t-phase (P42/nmc) Hf₀.₂₅Zr₀.₇₅O₂ with an uncompensated O-vacancy concentration of 4.69% of O sites, stress-free, one quasi-random Zr24Hf8O61 cell by r2SCAN+rVV10 => average Z*_Born(Hf) 5.50 e, average Z*_Born(Zr) 5.19 e, average Z*_Born(O) -2.76 e
polar orthorhombic HfO₂ (space group Pca2₁), (101) film at -2% biaxial strain by r2SCAN+rVV10 => average Z*_Born(Hf) 5.20 e, average Z*_Born(O) -2.60 e
nitrogen-doped HfO₂, monoclinic P21/c polymorph, 3.12% anion-site substitution, 1.56% of O sites vacant as compensation, clamped to the polar phase's (001) plane at +2% biaxial strain, in its own lowest orientation, Hf32O61N2 cell by r2SCAN+rVV10 => average Z*_Born(Hf) 5.10 e, average Z*_Born(N) -3.09 e, average Z*_Born(O) -2.58 e
monoclinic (P21/c) HfO2 with uncompensated vacancies on 1.56% of the O sites, clamped to the polar phase's (111) plane at 0% biaxial strain, in its own lowest orientation, Hf32O63 cell by r2SCAN+rVV10 (remark: the monoclinic phase is strongly distorted) => average Z*_Born(Hf) 5.16 e, average Z*_Born(O) -2.62 e
tetragonal polymorph of Hf₀.₅Zr₀.₅O₂ (P42/nmc), clamped to the polar phase's (001) plane at -3% biaxial strain, in its own lowest orientation, one quasi-random Hf16Zr16O64 cell by r2SCAN+rVV10 => average Z*_Born(Hf) 5.32 e, average Z*_Born(Zr) 5.41 e, average Z*_Born(O) -2.68 e
polar orthorhombic (Pca21) Hf0.75Zr0.25O2 with uncompensated vacancies on 4.69% of the O sites, stress-free, one quasi-random Hf24Zr8O61 cell by r2SCAN+rVV10 => average Z*_Born(Hf) 5.27 e, average Z*_Born(Zr) 4.74 e, average Z*_Born(O) -2.69 e
Pca2₁ Hf₀.₅Zr₀.₅O₂ with an uncompensated oxygen-vacancy concentration of 3.12% of the O sublattice, (111) film at 0% biaxial strain, one quasi-random Hf16Zr16O62 cell by r2SCAN+rVV10 => average Z*_Born(Hf) 5.29 e, average Z*_Born(Zr) 5.12 e, average Z*_Born(O) -2.69 e
polar orthorhombic (Pca21) Hf0.5Zr0.5O2 with S on 6.25% of the anion sites, stress-free, one quasi-random Hf16Zr16O60S4 cell by r2SCAN+rVV10 => average Z*_Born(Hf) 5.24 e, average Z*_Born(Zr) 5.33 e, average Z*_Born(O) -2.69 e, average Z*_Born(S) -1.98 e
t-phase (P42/nmc) HfO₂ with an uncompensated O-vacancy concentration of 3.12% of O sites, clamped to the polar phase's (111) plane at +2% biaxial strain, in its own lowest orientation, Hf32O62 cell by r2SCAN+rVV10 (remark: the tetragonal cell is distorted, and is tetragonal only on average) => average Z*_Born(Hf) 5.12 e, average Z*_Born(O) -2.64 e
monoclinic (P21/c) Hf0.5Zr0.5O2 with N on 6.25% of the anion sites and compensating vacancies on 3.12% of the O sites, stress-free, one quasi-random Hf16Zr16O58N4 cell by r2SCAN+rVV10 => average Z*_Born(Hf) 5.15 e, average Z*_Born(Zr) 5.12 e, average Z*_Born(O) -2.61 e, average Z*_Born(N) -3.16 e
Pca2₁ Hf₀.₅Zr₀.₅O₂ with an uncompensated oxygen-vacancy concentration of 4.69% of the O sublattice, stress-free, one quasi-random Hf16Zr16O61 cell by r2SCAN+rVV10 => average Z*_Born(Hf) 5.30 e, average Z*_Born(Zr) 5.02 e, average Z*_Born(O) -2.71 e